Pt(100) (Fm3̄m)/NdPt₂(111) (Fd3̄m) interface, lattice match 4 / r2SCAN+rVV10 / work of separation 4.50 J m⁻² / shortest film–substrate distance 2.67 angstrom / ΔΦ (Pt relative to NdPt₂) 2.13 eV
K₂Se₃(010) (Cmc2₁)/Cu₂ZnSnS₄(001) (I4̄) interface / r2SCAN+rVV10 / work of separation 0.840 J m⁻² / shortest film–substrate distance 2.39 angstrom / interfacial dipole energy -2.27 eV
MgO(100) (Fm3̄m)/BaF₂(110) (Fm3̄m) interface / r2SCAN+rVV10 / work of separation 0.619 J m⁻² / shortest film–substrate distance 2.25 angstrom / interfacial dipole energy 1.70 eV
WB₂(0001) (P6₃/mmc)/TlInSe₂(100) (I4/mcm) interface / r2SCAN+rVV10 (remark: this method failed a lab check: work of separation) / work of separation 2.22 J m⁻²
monolayer PtSe2 on ZrN(100) / r2SCAN+rVV10 / unrelaxed work of separation W_sep 1.62 J m⁻² / vertical distance between the monolayer and the surface 2.78 angstrom / work function Φ of the contact 2.17 eV / vacuum level shift on adding the 2D layer 2.51 eV
a-Al₀.₈Hf₀.₂O₀.₉₇N₀.₄₂/GaN / r2SCAN with hybrid band edges (remark: a learned potential made the glass) / valence band offset (VBO, barrier for holes) 0.286 eV
PdSe2O5 (C2/c) / r2SCAN+rVV10 / formation energy per atom -0.73 eV per atom
In₀.₅Al₀.₅As₀.₈₁₂₅Sb₀.₁₈₇₅/InP heterostructure, (001) orientation, at the in-plane lattice constant of In₀.₅Al₀.₅As / HSE06 + SOC / CBM of InP relative to In₀.₅Al₀.₅As₀.₈₁₂₅Sb₀.₁₈₇₅ -0.245 eV / VBM of In₀.₅Al₀.₅As₀.₈₁₂₅Sb₀.₁₈₇₅ relative to InP 0.447 eV / calculated band gap Eg of In₀.₅Al₀.₅As₀.₈₁₂₅Sb₀.₁₈₇₅ 1.19 eV / calculated band gap Eg of InP 1.39 eV
Cmcm BaPdS2(010) on Pnma Ca3AsN(110) / r2SCAN+rVV10 with HSE06 band edges / VBM of BaPdS₂ relative to Ca₃AsN -0.982 eV / CBM of BaPdS₂ relative to Ca₃AsN -1.41 eV
ZrTe₅(010) (Cmcm)/Al(110) (Fm3̄m) interface / r2SCAN+rVV10 / work of separation 0.508 J m⁻² / shortest film–substrate distance 2.86 angstrom / ΔΦ (ZrTe₅ relative to Al) 0.339 eV
YCu₅(112̄1) (P6/mmm)/BeAl₂O₄(010) (Pnma) interface / r2SCAN+rVV10 (remark: this method failed a lab check: work of separation) / work of separation 1.44 J m⁻²
CuCrO₂(011̄2) (R3̄m) grown on ZnSe(110) (F4̄3m) / r2SCAN+rVV10 with HSE06 band edges / VBM of CuCrO₂ relative to ZnSe -0.0771 eV / CBM of CuCrO₂ relative to ZnSe 0.842 eV
AlInP₂(100) (P4̄m2) [zincblende (110)] grown on K₃Bi(101̄0) (P6₃/mmc) / r2SCAN+rVV10 with HSE06 band edges / VBM of AlInP₂ relative to K₃Bi -0.736 eV / CBM of AlInP₂ relative to K₃Bi 1.28 eV
Fm-3m ScSe(100) on Pnma GdGaO3(001) / r2SCAN+rVV10 / shortest film–substrate distance 1.92 angstrom / interfacial dipole energy -0.0306 eV
AlP0.8125As0.1875/AlP heterostructure, (001) orientation, at the in-plane lattice constant of AlP0.8125As0.1875 / HSE06 + SOC / CBM of AlP relative to AlP0.8125As0.1875 -0.0741 eV / VBM of AlP0.8125As0.1875 relative to AlP 0.111 eV / calculated band gap Eg of AlP0.8125As0.1875 2.15 eV / calculated band gap Eg of AlP 2.18 eV
Gd₃BiO₃(100) (C2/m)/BaSnO₃(100) (Pm3̄m) interface, lattice match 2 / r2SCAN+rVV10 / work of separation 1.93 J m⁻² / shortest film–substrate distance 2.31 angstrom / interfacial dipole energy -0.342 eV
SrTiO₃(100) (Pm3̄m) grown on MoS₂(0001) (R3m) / r2SCAN+rVV10 with HSE06 band edges / VBM of SrTiO₃ relative to MoS₂ -1.18 eV / CBM of SrTiO₃ relative to MoS₂ 0.749 eV
MnO(100) (Fm3̄m)/CdS(110) (F4̄3m) interface / r2SCAN+rVV10 / work of separation 0.597 J m⁻² / shortest film–substrate distance 2.38 angstrom / interfacial dipole energy -0.935 eV
MoP(0001) (P6̄m2)/CuAlO₂(101̄0) (P6₃/mmc) interface / r2SCAN+rVV10 / shortest film–substrate distance 2.02 angstrom / interfacial dipole energy -0.417 eV
monolayer BiTeBr stacked on monolayer Bi₂Se₃ / HSE06 with r2SCAN's spin-orbit shift / calculated band gap Eg of BiTeBr 1.41 eV
Y₅Si₃(101̄0) (P6₃/mcm)/AgAlO₂(101̄0) (P6₃/mmc) / r2SCAN+rVV10 with HSE06 band edges (remark: this method failed a lab check: a barrier's change between two metals on one substrate) / barrier height ΦBn 0.641 eV / barrier height ΦBp 2.24 eV
Pd(111) (Fm3̄m)/LiRhO₂(0001) (R3̄m) interface / r2SCAN+rVV10 / shortest film–substrate distance 2.45 angstrom / interfacial dipole energy 2.76 eV
Fm-3m Ag(100) on Pm-3m PbTiO3(100) / r2SCAN+rVV10 / shortest film–substrate distance 2.43 angstrom / interfacial dipole energy 0.504 eV
MoS₂(0001) (R3m) grown on GaAs(111)A (F4̄3m), lattice match 3 / r2SCAN+rVV10 with HSE06 band edges / VBM of MoS₂ relative to GaAs -0.694 eV / CBM of MoS₂ relative to GaAs -0.589 eV
HoS(100) (Fm3̄m)/ZrIr₃(100) (Pm3̄m) interface / r2SCAN+rVV10 / work of separation 3.51 J m⁻² / shortest film–substrate distance 2.89 angstrom / ΔΦ (HoS relative to ZrIr₃) -2.78 eV
ZrNi₂Al₅ (No. 139), (116)-oriented surface, no spin / r²SCAN / surface energy σ 1.83 J m⁻²
CaWO₄(001) (I4₁/a) grown on Li₃As(0001) (P6₃/mmc) / r2SCAN+rVV10 with HSE06 band edges / VBM of CaWO₄ relative to Li₃As -4.92 eV / CBM of CaWO₄ relative to Li₃As -0.420 eV
RhF₃(011̄2) (R3̄c)/InBO₃(101̄1) (R3̄c) interface / r2SCAN+rVV10 / work of separation 1.34 J m⁻² / shortest film–substrate distance 1.97 angstrom / interfacial dipole energy 1.63 eV
monolayer MoTeS stacked on monolayer W₀.₂₅Mo₀.₇₅S₂ / r2SCAN+rVV10 with HSE06 band edges (remark: this method failed a lab check: barrier for holes) / VBM of W0.25Mo0.75S2 relative to MoTeS 0.0481 eV
Ni(111) (Fm3̄m)/KNdS₂(0001) (R3̄m) / r2SCAN+rVV10 with HSE06 band edges (remark: this method failed a lab check: a barrier's change between two metals on one substrate; 4f levels left out) / barrier height ΦBn 2.78 eV / barrier height ΦBp 0.288 eV
ZrTe₂/1L-Sb₂Te₃ / r2SCAN+rVV10 / unrelaxed work of separation W_sep 0.257 J m⁻² / vertical distance between the monolayer and the surface 3.54 angstrom / work function Φ of the contact 5.02 eV / vacuum level shift on adding the 2D layer -0.141 eV
SnTe(100) (Fm3̄m) grown on MgO(100) (Fm3̄m) / r2SCAN+rVV10 with HSE06 band edges / VBM of SnTe relative to MgO 2.63 eV / CBM of SnTe relative to MgO -3.81 eV